At the r²SCAN level, oxygen vacancy near the a-ZrO2/a-Al2O3 interface (z = 5.7 Å into a-ZrO2 (z = 0 at interface 1), bonding neighbors: 3 Zr) (remark: one site in one model; the glass itself may hold the carrier; a lower structure may be missing; the same calculation in HSE06 missed its lab check) shows a (+2/+1) charge transition level above the VBM of amorphous ZrO2 of 3.41 eV.